DFT-PBEsol gives Cu₂Si₂Zn (C2/m) an E_f of 0.05 eV per atom.
DFT (LDA) gives AsS₄Sc₄ (I4/m) (remark: doubtful: it includes the strain energy of another functional's geometry) an E_f of -1.93 eV per atom.
DFT (LDA) gives Ca2SiTe4 (Imma) (Imma order with 46% unlike pairs) (remark: doubtful: it includes the strain energy of another functional's geometry) an E_f of -0.73 eV per atom.
DFT-r2SCAN predicts that Ag₂CdSe₃SnTe (Cm) has an E_f of -0.37 eV per atom.
DFT-r2SCAN predicts that NbAlCo (P63/mmc) has an E_f of -0.29 eV per atom.
DFT-r2SCAN predicts that 2H-silicon carbide (from an initial WZ structure) has an E_f of -0.35 eV per atom. When SiC (phase not stated) is measured, the formation enthalpy is -65.3 kJ/mol (298 K, marked uncertain).
DFT-HSE06 gives Nb₅TaW₄ (P4/mmm) an E_f of -0.03 eV per atom.
DFT-r2SCAN gives CoInRu₄ (Pm) (remark: doubtful: it includes the strain energy of another functional's geometry) an E_f of 0.25 eV per atom.
MACE-MPA-0 (machine-learned potential) gives Hg₄Pb₄S₇Se (P3m1) an E_f of -0.25 eV per atom.
DFT-PBEsol predicts that Al₂Pd₅Yb (I4/mmm) (remark: doubtful) has an E_f of -0.86 eV per atom.
r2SCAN+SOC gives CuGa₅Ru₄ (P4/mmm) an E_f of -0.29 eV per atom.
SCAN gives CsF₄P (C2) (remark: doubtful: it includes the strain energy of another functional's geometry) an E_f of -2.70 eV per atom.
DFT-PBEsol gives In5PAs4 (I4/mmm) an E_f of -0.05 eV per atom.
DFT-PBEsol gives AgBGaNaO₄ (I-4) an E_f of -1.74 eV per atom.
PET-OMAD-S (machine-learned potential) predicts that AlGaN₂ (P3m1) (P3m1-ordered, unlike-pair fraction 38%) has an E_f of -1.05 eV per atom.
PET-OMAD-S (machine-learned potential) predicts that Al₇As₆GaP₂ (Pm) has an E_f of -0.44 eV per atom.
PET-MAD-S 1.6 (machine-learned potential) predicts that BGaK₂Se₄ (Ama2) has an E_f of -0.89 eV per atom.
DFT-PBEsol predicts that CoIn₂O₆Sr₂ (C2/m) has an E_f of -1.61 eV per atom.
DFT-r2SCAN predicts that CuInNi₄ (P-6m2) (remark: doubtful: it includes the strain energy of another functional's geometry) has an E_f of 0.13 eV per atom.
DFT-r2SCAN gives Al₅As₂N₂P (R3m) (R3m-ordered, unlike-pair fraction 10%) an E_f of -0.65 eV per atom.
DFT-r2SCAN predicts that CaMg₄O₈Sr₃ (Pm) has an E_f of -2.95 eV per atom.
DFT-PBEsol gives AgNiSn₆ (R-3) an E_f of -0.04 eV per atom.
MACE-MPA-0 (machine-learned potential) predicts that AlIn₂P₃ (Cmcm) has an E_f of -0.07 eV per atom.
DFT-PBEsol gives Fe₂GaInMn₄ (Pmmm) an E_f of 0.14 eV per atom.
DFT-PBEsol predicts that Hg₂In₃Li₃Se₈ (P-4) has an E_f of -0.68 eV per atom.
BEEF-vdW predicts that ThCuPO (P4/nmm) (remark: doubtful: it includes the strain energy of another functional's geometry) has an E_f of -2.03 eV per atom.
DFT-r2SCAN gives AsBInSb (P4/mmm) an E_f of 0.77 eV per atom.
DFT-HSE06 gives AlPbPt₆ (P4/mmm) (remark: doubtful: it includes the strain energy of another functional's geometry) an E_f of -0.56 eV per atom.
vdW-DF-cx predicts that CsInBiH (P3m1) (remark: doubtful: it includes the strain energy of another functional's geometry) has an E_f of -0.35 eV per atom.
PET-OMat-S (machine-learned potential) predicts that VFe (Imma) has an E_f of -0.09 eV per atom.
SOGGA11 predicts that HfN (P63/mmc) (started as P63/mmc) has an E_f of -1.81 eV per atom. In experiments on HfN (cubic, Fm-3m), the formation enthalpy is -373.6 kJ/mol (298 K).
DFT-r2SCAN predicts that ScZrRuIn (P4mm) has an E_f of -0.61 eV per atom.